{"formula": "grain boundary diffusion of Zn along the Σ5 (210)[001] symmetric tilt grain boundary in fcc Ir", "xc": "DFT (r2SCAN)", "remark": "this method missed its lab check", "relative energy of substitutional Zn, referenced to the most stable Zn state there [eV]": 0.00, "energy of the Zn–vacancy complex on Ir sites above the most stable Zn configuration there [eV]": 1.06, "relative energy of the Zn interstitial or interstitialcy, referenced to the most stable Zn state there [eV]": 0.82}